DFT results

C2H4N2S2 (P21/c), pressure: 4 GPa; PET-OMat-S+D3(BJ) (machine-learned potential); lowest optical phonon at the zone centre (negative if imaginary) 96.29 cm⁻¹
MgZrIrRh (P-42m); DFT (PBEsol); lowest optical phonon at the zone centre (negative if imaginary) 94.85 cm⁻¹
AuBe5-type UNi5, (111) biaxial strain, ε = +4.5%; PET-OMat-S (machine-learned potential); lowest optical phonon at the zone centre (negative if imaginary) 51.95 cm⁻¹
Ga2InP2As (Pmm2); PET-MAD-S 1.6 (machine-learned potential); lowest optical phonon at the zone centre (negative if imaginary) 49.08 cm⁻¹
Mo3CrAl2C2 (P3m1); SevenNet-0 (machine-learned potential); lowest optical phonon at the zone centre (negative if imaginary) 41.97 cm⁻¹
ordered Ba0.5Ca0.5LiBi2 (Imma); PET-OMAD-S (machine-learned potential); lowest optical phonon at the zone centre (negative if imaginary) -38.73 cm⁻¹
Al3S4 (Cmmm); DFT (PBEsol); lowest optical phonon at the zone centre (negative if imaginary) 107.7 cm⁻¹
Ni12InSi3 (P4/mmm); SevenNet-0 (machine-learned potential); lowest optical phonon at the zone centre (negative if imaginary) 60.98 cm⁻¹
Hg4AgAl3 (P4/mmm); DFT (PBEsol); lowest optical phonon at the zone centre (negative if imaginary) -28.75 cm⁻¹
L12 Cu3Ag (Pm-3m); PET-OMat-S (machine-learned potential); lowest optical phonon at the zone centre (negative if imaginary) 119.3 cm⁻¹
PtS (P42/mmc); GFN1-xTB (tight binding) (remark: doubtful: it relaxed to a cell whose proportions differ from the given one's by over 8%); lowest optical phonon at the zone centre (negative if imaginary) 75.98 cm⁻¹
Ni8GaGe2 (Immm); DFT (PBEsol); lowest optical phonon at the zone centre (negative if imaginary) 92.05 cm⁻¹
TaW2Ag (Fm-3m); DFT (PBEsol); lowest optical phonon at the zone centre (negative if imaginary) 93.80 cm⁻¹
Sr2Ni3ZnGe4 (P-4m2); DFT (PBEsol); lowest optical phonon at the zone centre (negative if imaginary) 64.98 cm⁻¹
Pb2HfNbO6 (I4mm); SevenNet-0 (machine-learned potential); lowest optical phonon at the zone centre (negative if imaginary) -34.92 cm⁻¹
Hg4S3Se (P-4m2); Stillinger-Weber (force field); lowest optical phonon at the zone centre (negative if imaginary) 47.96 cm⁻¹
LuSc5Se4O4 (P-1); MACE-MPA-0 (machine-learned potential); lowest optical phonon at the zone centre (negative if imaginary) 34.73 cm⁻¹
NbPt2 (Fd-3m); HSE12; lowest optical phonon at the zone centre (negative if imaginary) -68.90 cm⁻¹
YIn2Ga6 (P6/mmm); PET-OMat-S (machine-learned potential); lowest optical phonon at the zone centre (negative if imaginary) 14.36 cm⁻¹
KRb2Ag3BiSb (R3m); r2SCAN meta-GGA; lowest optical phonon at the zone centre (negative if imaginary) 42.62 cm⁻¹
CaInSn (P63/mmc); DFT (PBEsol); lowest optical phonon at the zone centre (negative if imaginary) -31.71 cm⁻¹
HfRhIn5 (P4/mmm); MACE-MPA-0 (machine-learned potential); lowest optical phonon at the zone centre (negative if imaginary) 75.27 cm⁻¹
C12H4I4O2S4 (P-1), pressure: 8 GPa; optPBE-vdW; lowest optical phonon at the zone centre (negative if imaginary) 56.21 cm⁻¹
ordered Mg0.8Zn0.2Te (R3m); DFT (PBEsol); lowest optical phonon at the zone centre (negative if imaginary) 24.94 cm⁻¹; mean electronic relative permittivity 6.259; long-wavelength refractive index (mean over directions) 2.502
Sr2Mg2SiSn (P21/m); PET-OMAD-S (machine-learned potential); lowest optical phonon at the zone centre (negative if imaginary) 73.35 cm⁻¹
SrSnV2O8 (P-3m1); PET-MAD-S 1.6+D3(BJ) (machine-learned potential); lowest optical phonon at the zone centre (negative if imaginary) -55.01 cm⁻¹
Cu7Cd (Fm-3m); DFT (PBEsol); lowest optical phonon at the zone centre (negative if imaginary) 82.79 cm⁻¹
Na2LiRhH6 (P-3m1); DFT-LDA; lowest optical phonon at the zone centre (negative if imaginary) 139.2 cm⁻¹
Co3PtNi4 (P4/mmm); EAM (force field); lowest optical phonon at the zone centre (negative if imaginary) 63.40 cm⁻¹
CaIr2In7 (I4/mmm); DFT (PBEsol); lowest optical phonon at the zone centre (negative if imaginary) 46.24 cm⁻¹
Ti2GaC (R3m); DFT (PBEsol); lowest optical phonon at the zone centre (negative if imaginary) 116.8 cm⁻¹
ordered Mg0.4Hg0.4Zn0.2Se (R3m); PET-OMat-S (machine-learned potential); lowest optical phonon at the zone centre (negative if imaginary) 21.71 cm⁻¹